{"compound": "single Ge adatom on θ-TaN(0001) carrying a complete NH layer on the next N sites", "method": "RPBE", "remark": "the same calculation in r2SCAN+rVV10 missed its lab check on barriers; an idealized termination", "lowest hopping diffusion barrier [eV]": 0.447}
{"compound": "complexation equilibrium [HfCl₂(H₂O)₅]²⁺ + Cl⁻ ⇌ [HfCl₃(H₂O)₄]⁺ + H₂O in water", "method": "PBE0-D3(BJ)/SMD//B3LYP-D4 with 12 explicit outer waters", "remark": "the same calculation in ωB97M-V/SMD missed its lab check; the method's mean absolute error on like measurements is 3.3 log units", "log K for binding at 25 °C": -2.8}
{"compound": "α-quartz silica", "system": "C substitutional on Si neighboring a F substitutional on O, total magnetization (μB): 0 for q = +1, 1 for q = 0, metastable minimum for q = 0", "method": "HSE06", "remark": "such barriers missed their lab check, and real ones can be far lower", "classical activation energy for hole capture at charge 0, from the CC diagram [eV]": 0.91, "Marcus barrier height for hole trapping at the defect with charge 0 [eV]": 0.92}
{"compound": "θ-alumina", "space_group": "C2/m", "system": "H interstitial neighboring a H interstitial, charge +1, spin 1/2, about C1 symmetry, nucleus: O with 3 Al at 1.78 to 1.92 Å, 2.19 Å from the atom with the most spin", "method": "r²SCAN on HSE06 geometries", "remark": "this charge is never the stable one", "¹⁷O NQCC [MHz]": 2.80, "N↑ − N↓ in the atom's Voronoi cell [electrons]": 0.042}
{"compound": "reaction Ru(cymene)(tmm)* → Ru(cymene)* + tmm* on Ru(0001) precovered with 10.1 H per nm²", "system": "1.59 nm² cell, cymene: p-cymene, tmm: trimethylenemethane", "method": "r²SCAN+rVV10//rev-vdW-DF2", "remark": "the same calculation in rev-vdW-DF2 missed its lab check on clean surfaces' barriers; the search may have missed a lower arrangement of the layer; the path may rise further; only an estimate, as no saddle converged", "activation barrier relative to the adsorbed reactant [eV]": 0.25}
{"compound": "hafnium silicate", "space_group": "I4₁/amd", "system": "Mn substitutional on Hf, charge +2, spin 5/2, about Cs symmetry, nucleus: O with 1 Si at 1.66 Å, 1 Mn at 1.85 Å and 1 Hf at 2.21 Å, 1.85 Å from the atom with the most spin", "method": "PBEsol on HSE06 geometries", "remark": "the sign means little, as η is near 1", "¹⁷O NQCC [MHz]": 4.91}
{"compound": "oxidative addition reaction Ru(CO)₃ + PH₃ → RuH(PH₂)(CO)₃ in the gas phase", "method": "collision theory for hard spheres 5 Å across", "remark": "not checked against measurements; no saddle was found, and the real rate may be far lower; may be far slower at low pressure", "upper bound on log10(k∞/cm³ molecule⁻¹ s⁻¹) at 100 °C": -9.4, "upper bound on log10(k∞/cm³ molecule⁻¹ s⁻¹) at 200 °C": -9.3, "upper bound on log10(k∞/cm³ molecule⁻¹ s⁻¹) at 300 °C": -9.3, "upper bound on log10(k∞/cm³ molecule⁻¹ s⁻¹) at 400 °C": -9.3}
{"compound": "amorphous In-Ga-Zn oxide (In:Ga:Zn = 5:1:6)", "system": "Zn atom (neighbours O at 1.91, 1.91 and 2.15 Å; nearest metal Ga at 2.78 Å; 1.67 Å from the defect) at an O vacancy holding one H (charge 0; as H on metal; the missing O was bonded to 1 In, 1 Ga and 1 Zn; nearest metals Zn at 1.7 Å, Ga at 1.8 Å, In at 2.3 Å, Zn at 3.4 Å and Zn at 3.5 Å)", "method": "LAK on r²SCAN geometries", "remark": "not checked against measurements; a learned potential made the glass; it may ionize in a larger cell; the isotropic part lacks core polarization; this form is never the stable one in HSE06", "contact hyperfine coupling to the Zn-67 nucleus [MHz]": 112, "principal value of A(⁶⁷Zn) with the smallest magnitude [MHz]": 101, "principal ⁶⁷Zn HFCC (middle in magnitude) [MHz]": 106, "⁶⁷Zn HFC tensor principal value of greatest magnitude [MHz]": 131}